DFT results

## Hf7ZrO16 (P1), interstitial Zr
HSE06 results
remark: further charges may be stable
E(4+/3+) - E_VBM: 3.73 eV
E_CBM - E(4+/3+): 2.18 eV
E(3+/2+) - E_VBM: 3.83 eV
E_CBM - E(3+/2+): 2.07 eV
E(2+/+) - E_VBM: 3.83 eV
E_CBM - E(2+/+): 2.07 eV